Simulation summary

Cd2Hg2ZnS5 (I-4m2, no. 119) by DFT (PBEsol) → lowest zone-centre optic mode frequency (negative when imaginary) 27.07 1/cm
In2Ga5GeP2Sb6 (Cm, no. 8), pair in the middle configuration by vdW-DF-C09 → DOS within ~0.4 eV of E_F 0.089 states/eV per atom